Computed values

## MgZnSe2 (R3m)
LAK results
cell volume per atom: 25.2 Å3/atom